DFT results

Within r2SCAN, B2NP (P3m1) (remark: doubtful: it includes the strain energy of another functional's geometry) is found to have an E_f of -0.28 eV atom⁻¹.